## Xe [Im-3m], +3.6% shear strain between [001] and [110]
MGGAC results
average electron effective mass: 0.48 m₀

## Hf1 Mn1 O9 Sr3 Ti1 [P3m1, trigonal], at the lattice parameters of Ba₃HfTiMnO₉
r2SCAN results
remark: doubtful
average electron effective mass: 0.82 m₀

## B2 O9 S2 [C2, monoclinic], biaxial ε_∥ = +0.5%, (001) plane
r2SCAN+D3(BJ) results
average electron effective mass: 0.64 m₀

## La1 Na1 O6 Zr2 [P4/mmm, tetragonal]
SCAN results
remark: doubtful
average electron effective mass: 0.61 m₀

## Re1 Se1 Te1 [P-1, triclinic]
mTASK results
average electron effective mass: 2.12 m₀

## C₉H₆CrO₃ [P2₁/m, monoclinic], external pressure of 2 GPa
LDA results
average electron effective mass: 2.54 m₀

## Cl2 O2 Pb2 Zn1 [C2/m, monoclinic]
HLE17 results
average electron effective mass: 0.54 m₀

## Cd3 S1 Te2 [Imm2, orthorhombic], biaxial ε_∥ = -2%, (001) plane
WC results
average electron effective mass: 0.07 m₀

## As2 Ba1 Nb2 O9 [I4/mmm, tetragonal]
r2SCAN+D3(BJ) results
average electron effective mass: 0.45 m₀

## S7 Se1 Sn3 Ti1 [R3m, rhombohedral], under uniaxial strain of -2% in the [0001] direction
HSE06 results
average electron effective mass: 0.49 m₀

## Br5 Cs2 Ni1 [P4/mmm, tetragonal]
r2SCAN results
remark: doubtful
average electron effective mass: 1.87 m₀

## SnZn5S3TeSe2 [Cm]
WC results
average electron effective mass: 0.25 m₀

## C3 Si2 [C2/m, monoclinic], uniaxial [100] strain of +2%, laterally clamped
r2SCAN results
average electron effective mass: 0.57 m₀

## chalcopyrite CdSiAs₂, biaxial ε_∥ = -1.5%, (100) plane
PBEsol results
average electron effective mass: 0.05 m₀

## Be4 Cd1 S5 [P3m1, trigonal]
PBEsol results
average electron effective mass: 0.83 m₀

## Cd1 Mg2 S4 Zn1 [P3m1, trigonal], biaxial ε_∥ = -1.2%, (0001) plane
r2SCAN results
average electron effective mass: 0.24 m₀

## Cd3WN4 [I-42m]
PBEsol results
average electron effective mass: 0.71 m₀

## F2 H2 O1 V2 [C2/c, monoclinic], [010], [001] shear strain component = +2.4%
r2SCAN+rVV10 results
remark: doubtful
average electron effective mass: 4.52 m₀

## cubic perovskite PbHfO₃
optB88-vdW results
average electron effective mass: 0.28 m₀

## Mg1 Se2 Te4 Zn5 [P3m1, trigonal], biaxial ε_∥ = -1.2%, (0001) plane
HSE06 results
average electron effective mass: 0.15 m₀

## Cd1 Te1 [P4₂/mnm, tetragonal]
BLYP results
average electron effective mass: 0.07 m₀
lab value: Cd1 Te1 (F-43m): electron mass 0.11 m_e (298 K)

## C₁₄H₁₀N₄O₄ [P-1, triclinic]
r2SCAN+rVV10 results
average electron effective mass: 3.94 m₀

## SnGe4Se3Te2 [I4mm], -1% biaxial strain in the (110) plane
r2SCAN results
average electron effective mass: 0.16 m₀

## Ba2AlNbO6 [Fm-3m], +2% biaxial strain in the (111) plane
LAK results
remark: doubtful: the result may have an error that comes from the set-up or the analysis
average electron effective mass: 1.18 m₀